Simulation summary

PbMgSSe (space group Pmm2) was studied in GGA-PBE, where its hole mass (harmonic mean over directions) equals 0.340 m_e, its shear modulus (Hill average) equals 20.59 GPa, its Young's modulus (Hill average) equals 52.16 GPa, its Poisson's ratio (Hill average) equals 0.266 and its longitudinal speed of sound in a polycrystal equals 3.474 km/s.
zinc silicon nitride (ZnSiN2) (space group P3m1) was studied in PBE+D3, where its hole mass (harmonic mean over directions) equals 0.614 m_e.